Within LAK + Landauer transport, the Σ9(221)[1-10] STGB in CsCl-type RuAl with Ti substituted for Ru (1.25 solute atoms per nm²) (remark: the same calculation in r2SCAN missed its lab check on pure metals' clean boundaries; may not be converged) is found to have a solute-induced increase in specific grain boundary resistance of 0.264 fΩ m², a specific resistance (resistance × area) of 1.16 fΩ m², an electron reflection coefficient R (mean) of 61.6 % and a conductance per area from the Landauer formula of 0.5286 ×10¹⁵ S/m².
The reaction NH2N(CH3)2(g) → NH2* + N(CH3)2* (dissociative adsorption; NH2 goes to the N rest atom and N(CH3)2 to the Al adatom) at an adatom and the nearest rest atom (bare Al and bare N) on clean AlN(000-1)-(2×2) surface with Al adatoms (1.00 nm² cell) was studied in HSE06-D3(BJ)//r2SCAN+rVV10 (remark: not checked against measurements), where its energy of adsorption before reaction, with negative values for bound states equals -2.55 eV.
Within harmonic transition-state theory on optB88-vdW//rev-vdW-DF2, *CH₃ → *CH₂ + *H on the Si/Ti-terminated Ti₅Si₃(0001) facet (remark: the same calculation in rev-vdW-DF2 missed its lab check on barriers; the program warned about an electronic state) is found to have a 200 °C forward rate constant, log10(k/s⁻¹) of 2.8, a 300 °C forward rate constant, log10(k/s⁻¹) of 4.7, a 400 °C forward rate constant, log10(k/s⁻¹) of 6.1 and a base-10 logarithm of the per-site reverse rate constant in s⁻¹ at 300 °C and unit coverages of -2.1.
Al(iPr-amd)(C₂H₅) adsorbed on the aluminum-terminated NiAl(100) slab (iPr-amd: N,N'-diisopropylacetamidinate) was studied in RPBE//rev-vdW-DF2 (remark: the same calculation in rev-vdW-DF2 missed its lab check), where its energy of formation from Al(s), CH₄(g), NH₃(g) and H₂(g) equals 8.83 eV.
Cu replacing Ga in Al3 Ga1 P4 (space group P-43m, cubic) (an ordered alloy, with the pure elements as reservoirs) was studied in HSE06 (remark: not checked against measurements), where its defect formation energy E^f for a mid-gap Fermi level equals 2.31 eV, its stable charge state q at midgap EF equals -1 e, its energy of formation for net charge +1 with the electron chemical potential at the VBM equals 2.81 eV, its energy of formation for net charge 0 with the electron chemical potential at the VBM equals 2.83 eV, its energy of formation for net charge -1 with the electron chemical potential at the VBM equals 3.46 eV and its energy of formation for net charge -2 with the electron chemical potential at the VBM equals 4.67 eV.
Within r2SCAN+rVV10 on rescaled r2SCAN geometries, an interstitial Br atom in tungsten carbide (space group P-6m2, hexagonal) (another low site, Br takes a site of C and pushes that atom out, Br next to 6 W and 9 C, host C displaced off the lattice sites, 0.07 Å from the nearest ideal C site) (remark: not checked against measurements; the small cell strains the interstitial, raising its energy) is found to have a ΔE without ZPE vs. the lowest-energy r2SCAN site (Br next to 6 W and 9 C, host C off-lattice) of 0.13 eV.
Within HSE06, a defect pair of Sc replacing Ga and As replacing N in hexagonal gallium nitride (charge +2, spin 1, about Cs symmetry, nucleus: As with 3 Ga at 2.39 to 2.41 Å and 1 Sc at 2.52 Å, part of the defect and with the most spin) is found to have a ⁷⁵As nuclear quadrupole coupling constant of -277 MHz, an electric field gradient asymmetry parameter of 0.02, a Voronoi atomic spin population ρ of 0.820 electrons, a spin-up minus spin-down s occupation in the atom's PAW sphere of 0.005 electrons, a site-projected net spin of p character (PAW sphere) of 0.499 electrons and a d-orbital spin population in the atom's PAW sphere of 0.004 electrons.
Within r2SCAN+rVV10, the band of the twist of NH2 bonded to two Ru (2 modes per cell) at the reacting site after the step N2H4 → NH2* + NH2* (N2H4 dissociates at its N-N bond) on bare ruthenium (0001) substrate (1.0 nm² cell) (remark: not checked against measurements; the product may have lower forms) is found to have an IR band intensity per simulation cell (electric field along the surface normal) of 0.0 km/mol.
Within HISS, Cl on O's site in amorphous InGaZnO4 (mean over sites) (remark: a learned potential made the glass; not checked against measurements; some of the neutral vacancies are shallow in r2SCAN, and may ionise in a larger cell) is found to have a Fermi level, counted upwards from the conduction band minimum, at which the ion takes two electrons and parts into a neutral O vacancy and a distant ion (charge +1) of 0.18 eV.
the gas-phase reaction MoOCl₃ + (CH₃)₂NNH₂ → MoO(CH₃N(CH₃)NH)Cl₂ + HCl was studied in ωB97M-V//ωB97X-D3(BJ) (remark: this method missed its lab check on transition metals' reaction enthalpies), where its enthalpy change from reactants to products at 298 K equals -53.4 kJ mol⁻¹, its reaction Gibbs free energy (T = 100 °C, p = 1 bar) equals -34.9 kJ mol⁻¹, its reaction Gibbs free energy (T = 200 °C, p = 1 bar) equals -30.3 kJ mol⁻¹, its reaction Gibbs free energy (T = 300 °C, p = 1 bar) equals -25.9 kJ mol⁻¹ and its reaction Gibbs free energy (T = 400 °C, p = 1 bar) equals -21.7 kJ mol⁻¹.
Within PBEsol, (Nb, N) co-substituted perovskite SrZrO₃ (1 Nb on Zr sites and 1 N on O sites per 8 formula units) (lowest arrangement found, stress-free, space group P1, pseudocubic axes a ≤ b ≤ c, single domain at 0 K and fixed strain) (remark: the same calculation in r2SCAN+rVV10 missed its lab check; the cell is polar, so this may be a frozen ferroelectric's response) is found to have a Tr(ε_static)/3 of 41.8, a static dielectric constant along a of 46.0, a zero-frequency dielectric constant for E ∥ b of 41.4 and a static dielectric constant along c of 37.9.
the gas-phase dissociation BCl2(NEt2) → BCl(NEt2) + Cl was studied in CCSD(T)//ωB97X-D3(BJ) (remark: not checked against measurements), where its BDE at 0 K equals 5.16 eV.